compound, space group, functional, remark, lattice thermal conductivity along a at 300 K by the Boltzmann equation in HSE06 [W/(m K)], lattice thermal conductivity along b at 300 K by the Boltzmann equation in HSE06 [W/(m K)], lattice thermal conductivity along c at 300 K by the Boltzmann equation in HSE06 [W/(m K)], mean lattice thermal conductivity with one isotope of each element at 300 K by the Boltzmann equation in HSE06 [W/(m K)], lattice thermal conductivity in its best direction at 300 K by the Boltzmann equation in HSE06 [W/(m K)]
vanadium(III) oxide, "C2/c, no. 15", hybrid DFT (HSE06), without scattering by spins, 22.49, 20.89, 23.40, 22.05, 23.43
MgMnGe2O6, "C2/c, no. 15", hybrid DFT (HSE06), without scattering by spins, 5.63, 5.52, 8.00, 6.67, 9.44